Computed values

Q: What does PBEsol on HSE06 geometries give for the Sc(Hf) defect in ordered Hf₀.₅Zr₀.₅O₂ (space group Pc, #7) (polar orthorhombic phase, Hf and Zr in alternate (001) planes, charge +1, spin 1, about C1 symmetry, nucleus: Sc with 7 O at 2.08 to 2.25 Å, part of the defect, 2.15 Å from the atom with the most spin) (remark: not checked against measurements; a lower, rearranged state exists; the sign means little, as η is near 1)?
A: The quadrupole coupling eQVzz/h of ⁴⁵Sc is 10.2 MHz.